DFT results

* low-cristobalite SiO2 (101) facet terminated by single silanols at 4.9/nm², surface O atom (bonded to H and Si, and to Zr of the adsorbate; level with the adsorbate-free surface's top heavy atom) beside reacted Zr(NMe2)4 (turned into C8H26N4Zr (with H2 from the slab, on O)), adsorbate coverage of 0.61 per nm²: PBEsol ΔSCF on r²SCAN+rVV10 geometries (remark: its lab check passed, but had no case like this; other products may be lower) E_B(O 1s) (adsorbate-free surface E_vac = 0, calibrated to one experimental line) 539.16 eV, binding energy offset of the oxygen 1s photoemission peak from the substrate's own peak 1.21 eV
* cubic tungsten (W) (Im-3m), pure shear stress on the (110) plane in the [1-10] direction: DFT-r2SCAN elastic strain energy per atom at a shear strain of 1.4% 1.8 meV/atom, elastic strain energy per atom at a shear strain of 3.5% 11.0 meV/atom, elastic strain energy per atom at a shear strain of 7% 42.5 meV/atom, elastic strain energy per atom at a shear strain of 10.5% 92.3 meV/atom, elastic strain energy per atom at a shear strain of 14% 157.0 meV/atom, elastic strain energy per atom at a shear strain of 15.8% 192.7 meV/atom
* cubic cobalt disilicide (CoSi2) (Fm-3m), suspended (100)-oriented film, 0.71 nm in thickness,, 5 atomic layers, Si-terminated on both sides, ordered H adlayer of 7.1 atoms/nm² on the top surface, T = 300 K, transport along [011]: RPBE on rescaled r²SCAN geometries (remark: not checked against measurements) ballistic Landauer conductance per width 6.96 G₀/nm, Sharvin conductance per unit area 0.751 ×10¹⁵ S/m², Sharvin conductance per unit area relative to the bulk value 0.959, conductivity relative to bulk at the same constant relaxation time 0.884, ballistic conductance normalised by that of the bare film for the same transport direction 1.13
* orthorhombic nickel monosilicide (NiSi) (Pnma), MnP structure with b < a < c, under (001) biaxial tension, equal in-plane strains, zero out-of-plane normal stress: DFT-r2SCAN energy relative to the unstrained crystal at 0.8% in-plane biaxial strain 1.6 meV/atom, energy relative to the unstrained crystal at 2% in-plane biaxial strain 9.4 meV/atom, energy relative to the unstrained crystal at 4% in-plane biaxial strain 34.4 meV/atom, energy relative to the unstrained crystal at 6% in-plane biaxial strain 69.7 meV/atom, energy relative to the unstrained crystal at 8% in-plane biaxial strain 110.1 meV/atom, energy relative to the unstrained crystal at 9% in-plane biaxial strain 132.5 meV/atom
* gaseous OsOCl3, name: trichlorooxoosmium: B2GP-PLYP-D3(BJ)//ωB97X-D3(BJ) (remark: not checked against measurements) ionization energy without geometry relaxation 9.25 eV, adiabatic ionization energy (AIE) 9.09 eV, electron affinity at the fixed neutral geometry 2.83 eV, adiabatic electron affinity E_ea 3.17 eV, vertical detachment energy (VDE) of the anion 3.25 eV
* cubic indium sesquioxide, Al interstitial, +3 charge state, 1 × 10²⁰ defects per cm³, excluding phonon scattering by free carriers: HSE06 (partly with r²SCAN force constants) + T-matrix and Boltzmann transport (remark: the same calculation in r2SCAN missed its lab check on dopants that give free carriers; the defect's scattering is probably a little low) k_L (T = 200 K) 12.0 W/mK, k_L (T = 400 K) 6.74 W/mK, k_L (T = 600 K) 4.99 W/mK
* a-HfO2 (6.7 OH/nm²), C atom (bonded to 2 H and 2 C; one of 4 alike) of intact adsorbed HexSH, adsorbate coverage of 0.84 per nm²: r²SCAN ΔSCF on r²SCAN+rVV10 geometries (remark: its lab check passed, but had no case like this; one small patch, and a learned potential made the glass) E_B(C 1s) (adsorbate-free surface E_vac = 0, calibrated to one experimental line) 289.21 eV
* alpha-AlF3 (R-3c), Si on F's site, with the pure elements as reservoirs: DFT-HSE06 (remark: not checked against measurements) formation energy E_f of the defect with charge -1 for a Fermi level at the top of the valence band 19.66 eV, formation energy E_f of the defect with charge -2 for a Fermi level at the top of the valence band 29.18 eV, formation energy E_f of the defect with charge -3 for a Fermi level at the top of the valence band 39.08 eV
* a shorted capacitor of polar (Pca21) ZrO2 (111) between Ru(0001) electrodes, 4 cation planes thick, hcp Ru strained to fit the film, abrupt single-domain model, polarization counted from cubic fluorite, at the interface that the polarization points toward: r²SCAN+rVV10 (remark: not checked against measurements) interfacial separation (outermost film cations to first electrode plane) 2.78 Å, corrugation of the electrode plane nearest the film 0.15 Å, areal Bader charge density of the nearer half of the electrode -0.79 e/nm², mean Bader charge on the outermost oxygen atoms of the film -1.27 e, maximum O–cation rumpling at the film's termination (positive for O outward) 0.78 Å
* gaseous Sn(CH2Ph)Cl2, name: (benzyl)dichlorotin: ωB97M-V//ωB97X-D3(BJ) (remark: not checked against measurements) adiabatic electron affinity E_ea 3.30 eV
* monoclinic zirconium oxide, H-H pair (H_i–H_i), charge +1, spin 1/2, about C1 symmetry, nucleus: Zr with 7 O at 2.04 to 2.32 Å, 4.0 Å from the atom with the most spin: DFT-HSE06 (remark: hardly checked against measurements for such a metal; this charge is never the stable one; much of the isotropic part may be the PAW potential's error; the isotropic part is numerically unsure by about 3 MHz; the orbital term is left out, and may be large; the isotropic part lacks core polarization) smallest-magnitude principal value of the ⁹¹Zr hyperfine tensor 4.86 MHz, intermediate-magnitude principal value of the ⁹¹Zr hyperfine tensor 5.75 MHz, largest-magnitude principal value of the ⁹¹Zr hyperfine tensor 7.74 MHz
* CHCCHCCH_ads on molybdenum (321): RPBE//rev-vdW-DF2 (remark: the same calculation in rev-vdW-DF2 missed its lab check) ΔE_form (ref. CH4(g) and H2(g)) 5.52 eV
* hexagonal La2O3 (P-3m1), vacancy of La, net spin 1 μB at charge -2 and 0 μB at charge -3: DD-r²SCAN (remark: one charge is never the lowest (negative U); such values missed their lab check) E_em for electron capture at q = -2 (vertical, if radiative) 3.16 eV
* surface reaction cyclo[CCCH2CHCHCCHCH](ads) → cyclo[CCCHCHCCHCHCH](ads) + H(ads) on Rh(111): RPBE//rev-vdW-DF2 (remark: not checked against measurements) surface reaction energy ΔE, each adsorbate in its own cell -0.28 eV
* amorphous InGaZnO4, O atom (bonded to 1 In, 1 Ga and 2 Zn; 3.86 Å from the defect) at interstitial H (charge +1; as a hydroxyl; nearest metals Zn at 2.2 Å, In at 2.6 Å, Ga at 2.7 Å, In at 2.8 Å and Ga at 2.9 Å): DFT-r2SCAN (remark: such values missed their lab check; a learned potential made the glass) C_Q (e²qQ/h) of ¹⁷O -2.09 MHz, η (EFG) 0.86
* diamond cubic silicon (Fd-3m), As interstitial, μ_tot(q = +3) = 0 μB, μ_tot(q = +2) = 1 μB: DD-r²SCAN + one-dimensional multiphonon theory with HSE06 coupling (remark: the same atoms are lower as another defect; it has rearranged away from the named sites; one charge is never the lowest (negative U); the carrier changes its orbital on the way; one vibration describes it poorly; such values missed their lab check badly, and real capture can be far faster) direct nonradiative multiphonon hole capture cross section at T = 300 K, initial charge state +2 3.5e-19 cm²
* polar orthorhombic (Pca21) ZrO2 with Lu on 3.12% of the cation sites and Nb on 3.12% of the cation sites, stress-free, one quasi-random Zr30LuNbO64 cell, single domain, axis 1 the long one and 3 along the polarization as counted from fluorite: DFT-HSE06 (remark: not checked against measurements) d33 piezoelectric coefficient -1.6 pm/V, d31 piezoelectric coefficient -5.2 pm/V, d32 piezoelectric coefficient -2.5 pm/V, d15 piezoelectric coefficient -4.4 pm/V, d24 piezoelectric coefficient 7.6 pm/V, clamped-film piezoelectric coefficient d33,f along c -3.69 pm/V
* sinoite (disilicon dinitride oxide), vacancy-H pair (V_O–H_i), charge -1, C1 symmetry, local vibrational mode: the 2nd highest of 2, in a phonon gap: PBEsol at r²SCAN's lattice (remark: its lab check passed, but had no case like this) wave number within the harmonic approximation 806 1/cm
* Ta-doped InGaZnO4 (R3m, 6.25% of In sites, 7.7×10²⁰ cm⁻³), periodically doped crystal, Ga and Zn segregated by layer, neutral dopants, cell held at the pristine r2SCAN size and shape, no spin-orbit interaction: TASK on r²SCAN geometries (remark: the same calculation in HSE06 missed its lab check) optical effective mass along the c axis (undoped host, rigid bands, same electron concentration) 0.655 m0, optical effective mass normal to c of the undoped host at the same electron density in the rigid-band approximation 0.456 m0
* Ni in place of one Si atom 2.1 Å below the Ru/Si-terminated CsCl-type RuSi(110) surface: BEEF-vdW on rescaled rev-vdW-DF2 geometries (remark: the same calculation in rev-vdW-DF2 missed its lab check on pure metals) Ni-for-Si replacement energy (reference states: ferromagnetic solid for Ni, elemental solid for Si) 1.33 eV, segregation energy relative to the equivalent site 4.2 Å below the surface (negative if this site is favored) -0.01 eV
* amorphous In-Zn oxide (In:Zn = 2:1), O atom (neighbours Zn at 1.93 Å (which has 4 O), In at 2.10 Å (5 O), In at 2.11 Å (4 O); 2.45 Å from the defect) at interstitial H (charge -1; as H on metal; nearest metals Zn at 1.7 Å, In at 2.0 Å, Zn at 2.7 Å, In at 2.8 Å and In at 3.2 Å): HSE06 ΔSCF on r²SCAN geometries (remark: not checked against measurements; a learned potential made the glass; usually not the lowest form at this charge; without the cell's charged background, about 0.2 eV higher per unit of positive charge) oxygen 1s core-level binding energy minus its mean value in the film without defects -0.38 eV
* bare Cu(111), inhibitor layer of benzotriazole (bound by benzotriazole → C6H4N3* + ½ H2), 1.48 nm² cell, 0.7 molecules per nm²: r²SCAN+rVV10 work function (WF) 4.49 eV
* monoclinic (P21/c) Hf0.5Zr0.5O2 with Gd on 18.8% of the cation sites and compensating vacancies on 4.69% of the O sites, stress-free, one quasi-random Hf13Zr13Gd6O61 cell: DFT-r2SCAN (remark: not checked against measurements) ⟨ε_∞⟩ 4.52
* anatase titania (I4_1/amd), substitutional Au on the Ti site: DFT-HSE06 (remark: spin-orbit coupling matters here, and is left out; less sure for a partly filled d or f shell; the host's gap is unsure) charge-state transition level (−1/+1) referenced to the VBM 1.99 eV, charge-state transition level (−1/+1) under the CBM 1.69 eV, charge-state transition level (−3/−1) referenced to the VBM 2.75 eV, charge-state transition level (−3/−1) under the CBM 0.93 eV
* the fcc Cu(111) / fcc Ir(111) junction, the lowest in energy of 3 small samples, listed from the bottom up, matched at 13:12 surface cells, strained by up to 1.7%, each crystal's close-packed rows turned from the last one's by 16°, with about 25% of the atoms exchanged at random between the two interfacial planes: DFT-r2SCAN (remark: this method missed its lab check; the mixing is imposed, and needn't be stable) work of adhesion per unit area for Ir atop Cu, including the energy of reversing the intermixing 3.23 J/m^2
* gas-phase reaction [ScH3]2 → 2 ScH3: PBE0-D3(BJ) (remark: not checked against measurements) enthalpy change of dissociation at 298 K 270.3 kJ mol⁻¹, entropy of reaction, ΔS_rxn (T = 298 K, P = 1 bar) 184 J/(mol K)
* the gas-phase protolysis RhCl(CO)2 + N2H4 → Rh(NH2NH)(CO)2 + HCl: ωB97X-D3(BJ) 298 K reaction entropy at 1 bar -28.9 J/(mol K), ΔZPE_rxn -8.9 kJ mol⁻¹
* In-Ga-Zn oxide (amorphous, 5:1:3 metal atomic ratio), Zn atom (bonded to 5 O; to 4 O without the defect; 3.89 Å from the defect) at interstitial H (charge -1; as a hydroxyl; nearest metals Zn at 2.4 Å, Zn at 2.5 Å, In at 2.5 Å, In at 2.9 Å and In at 3.3 Å): DFT-r2SCAN (remark: such values missed their lab check; a learned potential made the glass; it may ionize in a larger cell; metals trap two of the electrons, and in HSE06 such forms are almost never as stable as charge +1; includes a lasting rearrangement of the glass; the sign means little, as η is near 1) ⁶⁷Zn quadrupole coupling constant (C_Q) -19.7 MHz, η (EFG) 0.91
* amorphous indium gallium oxide (3:1 In:Ga) with one O replaced by F, site: O, original coordination: 4 In (2.13, 2.21, 2.31, 2.64 Å): DFT-r2SCAN (remark: a learned potential made the glass; not checked against measurements; one site in one model) reaction energy E_r for occupying the vacant O site from ½F2 (charge state going from 0 to +1, electron chemical potential at the CBM, negative if downhill) -5.72 eV, reaction energy E_r for occupying the vacant O site from ½F2 (charge state going from +2 to +1, electron chemical potential at the CBM, negative if downhill) -4.22 eV
* 10-cation-layer free-standing (11-20) slab of hexagonal wurtzite ZnO (P63mc), with 1 NH in place of 1 O per face in a 29 Å² surface unit cell: r²SCAN+rVV10 (remark: not checked against measurements; sensitive to the arrangement of H; the k-mesh can miss a band edge) bulk-referenced electron affinity (average of the two surfaces) 4.22 eV
* silicon-doped HfO2, antipolar orthorhombic phase (Pbca), dopant concentration 6.25% of cation sites, on a (111) polar-phase template at -1% epitaxial strain, in its own energetically favored orientation, one Hf30Si2O64 quasirandom configuration: r²SCAN+rVV10 mean Bader charge on Si atoms 3.27 e, mean Bader charge on Hf atoms 2.73 e, mean Bader charge on O atoms -1.38 e
* In-Ga-Zn oxide (amorphous, 3:1:2 metal atomic ratio), Ga atom (bonded to 4 O; 3.09 Å from the defect) at an O vacancy (charge +2; the missing O was bonded to 1 In, 1 Ga and 2 Zn; nearest metals Zn at 2.6 Å, Zn at 2.9 Å, Ga at 3.1 Å, In at 3.1 Å and In at 3.4 Å): HSE06 on r²SCAN geometries (remark: such values missed their lab check; a learned potential made the glass; includes a lasting rearrangement of the glass; the sign means little, as η is near 1) NQCC C_Q for Ga-71 11.7 MHz